compound  symmetry  method  formation energy [eV per atom]
CoFe2PaO6  Pc  r2SCAN+U  -2.27
AgIn6Sn2  C2/m  r2SCAN  0.07